First-principles data

Zr3BN in R32, no. 155 was studied in SevenNet-0 (machine-learned potential), where its Voigt–Reuss–Hill shear modulus equals 53.34 GPa, its Young's modulus (Voigt–Reuss–Hill average) equals 142.7 GPa, its elastic stiffness c11 equals 212.6 GPa, its elastic stiffness c12 equals 117.7 GPa, its elastic stiffness c13 equals 109.6 GPa and its elastic stiffness c33 equals 215.6 GPa.
Within MACE-MPA-0 (machine-learned potential), Cd4SnGeO8 in C2/m is found to have a Voigt–Reuss–Hill shear modulus of 41.01 GPa, a Young's modulus (Voigt–Reuss–Hill average) of 110.5 GPa, a VRH Poisson's ratio of 0.348, a polycrystalline P-wave velocity of 5.173 km s⁻¹, a shear sound speed (polycrystalline) of 2.500 km s⁻¹ and a Debye characteristic temperature from elastic data of 347.9 K.
Pd4W in I4/mmm, no. 139 was studied in DFT-PBEsol, where its Voigt–Reuss–Hill shear modulus equals 86.96 GPa, its Young's modulus (Voigt–Reuss–Hill average) equals 231.0 GPa, its elastic stiffness c11 equals 374.3 GPa, its elastic stiffness c12 equals 124.7 GPa, its elastic stiffness c13 equals 177.8 GPa and its elastic stiffness c33 equals 306.5 GPa.
InAl4SbAs4 in Imm2 was studied in MACE-MPA-0 (machine-learned potential), where its Voigt–Reuss–Hill shear modulus equals 28.15 GPa, its Young's modulus (Voigt–Reuss–Hill average) equals 73.91 GPa, its VRH Poisson's ratio equals 0.313, its Vickers hardness predicted by an empirical model equals 4.251 GPa, its polycrystalline P-wave velocity equals 4.982 km s⁻¹ and its shear sound speed (polycrystalline) equals 2.600 km s⁻¹.
TaNbWSi6 in Fmm2 was studied in PET-MAD-S 1.6 (machine-learned potential), where its Voigt–Reuss–Hill shear modulus equals 149.6 GPa, its Young's modulus (Voigt–Reuss–Hill average) equals 346.2 GPa, its VRH Poisson's ratio equals 0.158, its polycrystalline P-wave velocity equals 6.686 km s⁻¹, its shear sound speed (polycrystalline) equals 4.263 km s⁻¹ and its Debye characteristic temperature from elastic data equals 578.2 K.
Cs2GeCl2I2 in I4/mmm, no. 139 was studied in PET-OMAD-S (machine-learned potential), where its Voigt–Reuss–Hill shear modulus equals 5.90 GPa, its Young's modulus (Voigt–Reuss–Hill average) equals 15.71 GPa, its elastic stiffness c11 equals 38.05 GPa, its elastic stiffness c12 equals 12.86 GPa, its elastic stiffness c13 equals 4.44 GPa and its elastic stiffness c33 equals 25.14 GPa.
Within DFT (LDA), Lu2InGaN4 in Amm2 is found to have a Voigt–Reuss–Hill shear modulus of 43.55 GPa, a Young's modulus (Voigt–Reuss–Hill average) of 118.9 GPa, a VRH Poisson's ratio of 0.365, a polycrystalline P-wave velocity of 4.913 km s⁻¹ and a shear sound speed (polycrystalline) of 2.262 km s⁻¹.
Within MACE-MPA-0 (machine-learned potential), Na2InScSeS3 in Pm is found to have a Voigt–Reuss–Hill shear modulus of 24.90 GPa, a Young's modulus (Voigt–Reuss–Hill average) of 63.05 GPa, a VRH Poisson's ratio of 0.266, a polycrystalline P-wave velocity of 4.656 km s⁻¹, a shear sound speed (polycrystalline) of 2.629 km s⁻¹ and a Debye characteristic temperature from elastic data of 310.9 K.
Pt2Y2La2O in I4/mmm, no. 139 was studied in DFT-PBEsol, where its Voigt–Reuss–Hill shear modulus equals 29.90 GPa, its Young's modulus (Voigt–Reuss–Hill average) equals 81.37 GPa, its elastic stiffness c11 equals 140.4 GPa, its elastic stiffness c12 equals 67.30 GPa, its elastic stiffness c13 equals 77.19 GPa and its elastic stiffness c33 equals 154.2 GPa.
Within DFT-PBEsol, AgCuGeSeTe2 in P21, no. 4 is found to have a Voigt–Reuss–Hill shear modulus of 17.97 GPa, a Young's modulus (Voigt–Reuss–Hill average) of 48.64 GPa, a largest normal-mode wavenumber at the simulation cell's Brillouin-zone center of 228.0 cm-1, an E_mix (ref. Ag2GeSeTe2 and Cu2GeSeTe2, both Cmc21) of -1.401 meV per atom, a VRH Poisson's ratio of 0.353 and a polycrystalline P-wave velocity of 3.611 km s⁻¹.
Within PET-MAD-S 1.6 (machine-learned potential), KFrF2 in R-3m, no. 166 is found to have a Voigt–Reuss–Hill shear modulus of 10.75 GPa, a Young's modulus (Voigt–Reuss–Hill average) of 28.52 GPa, an elastic stiffness c11 of 43.55 GPa, an elastic stiffness c12 of 18.85 GPa, an elastic stiffness c13 of 21.90 GPa and an elastic stiffness c33 of 35.01 GPa.
Within SevenNet-l3i5 (machine-learned potential), Sr4CdCuP2As2 in Pm is found to have a Voigt–Reuss–Hill shear modulus of 15.53 GPa, a Young's modulus (Voigt–Reuss–Hill average) of 40.86 GPa, a VRH Poisson's ratio of 0.316, a polycrystalline P-wave velocity of 3.689 km s⁻¹, a shear sound speed (polycrystalline) of 1.915 km s⁻¹ and a Debye characteristic temperature from elastic data of 207.8 K.
AlScY4N6 in C2/m, no. 12 was studied in PBE0+SOC, where its Voigt–Reuss–Hill shear modulus equals 115.5 GPa, its Young's modulus (Voigt–Reuss–Hill average) equals 286.1 GPa, its largest normal-mode wavenumber at the simulation cell's Brillouin-zone center equals 630.5 cm-1, its VRH Poisson's ratio equals 0.239, its polycrystalline P-wave velocity equals 7.885 km s⁻¹ and its shear sound speed (polycrystalline) equals 4.620 km s⁻¹.
Within SevenNet-0 (machine-learned potential), PbPdYLi in F-43m, no. 216 is found to have a Voigt–Reuss–Hill shear modulus of 16.38 GPa, a Young's modulus (Voigt–Reuss–Hill average) of 45.80 GPa, an elastic stiffness c11 of 83.82 GPa, an elastic stiffness c12 of 70.33 GPa, an elastic stiffness c44 of 29.23 GPa and a VRH Poisson's ratio of 0.398.
Within PET-OMAD-S (machine-learned potential), AlTlNP in Pmc21, no. 26 is found to have a Voigt–Reuss–Hill shear modulus of 39.99 GPa, a Young's modulus (Voigt–Reuss–Hill average) of 105.0 GPa, a VRH Poisson's ratio of 0.312, a polycrystalline P-wave velocity of 4.800 km s⁻¹, a shear sound speed (polycrystalline) of 2.507 km s⁻¹ and a Debye characteristic temperature from elastic data of 318.4 K.
Within MACE-MPA-0 (machine-learned potential), Pd5Co4 in I4/mmm, no. 139 is found to have a Voigt–Reuss–Hill shear modulus of 69.74 GPa, a Young's modulus (Voigt–Reuss–Hill average) of 184.5 GPa, an elastic stiffness c11 of 271.4 GPa, an elastic stiffness c12 of 87.14 GPa, an elastic stiffness c13 of 156.4 GPa and an elastic stiffness c33 of 223.1 GPa.